At the r2SCAN, from the optical spectrum level, cubic Sc4Zr4Pt7Cu (space group P-43m) shows a plasma frequency ω_p of the free electrons of 5.23 eV. At the r2SCAN, from the optical spectrum level, tetragonal MoSi (space group P4/nmm) shows a plasma frequency ω_p of the free electrons of 3.84 eV.